## trigonal Hf$_{3}$Ta$_{2}$NbC$_{6}$ (hafnium tantalum niobium carbide) [P$\bar{3}$m1, trigonal], neutral Hf vacancy (site 1 of 2), 36-atom supercell, referenced to the pure elements
GGA-PBEsol results
ΔE$_{f}$: 6.93 eV

## ZrV4Ru5 [P4/mmm], neutral H interstitial, 40-atom cell
r²SCAN results
D(E) averaged from about 0.4 eV below to about 0.4 eV above E$_{F}$: 1.016 states/eV per atom

## hexagonal Nb-Ni compound NbNi$_{3}$ [P6$_{3}$/mmc, hexagonal], (10$\bar{1}$0) slab, 8.8 Å thin film
PET-OMat-S (machine-learned potential) results
surface energy σ: 2.23 J m-2

## cubic Ir-Zn-Ga compound Ir$_{2}$ZnGa [Fm$\bar{3}$m, cubic], neutral Ga vacancy, 32-atom supercell, referenced to the pure elements
r²SCAN results
remark: doubtful
ΔE$_{f}$: 3.50 eV